Computed values

| Crystal | Space group | Case | Functional | Result |
|---|---|---|---|---|
| TiTbLa2O6 | Cmc2_1, #36 | - | r2SCAN+U | V/N 15.3 Å³/atom |
| VTe2 | Pa-3 | - | r2SCAN+rVV10 | highest magnetic moment on any atom 2.54 μ_B; saturation magnetic polarisation J_s 0.45 T; magnetic energy difference ΔE = E_other − E_FM (lowest-energy other order) 23 meV per magnetic atom |
| Sc2SiBr2 | P-3m1, #164 | - | DFT-r2SCAN | calculated E_gap 0.00 eV |
| NiMnGe | F-43m, #216 | (111) slab | DFT-r2SCAN | γ_surf 1.37 J m⁻² |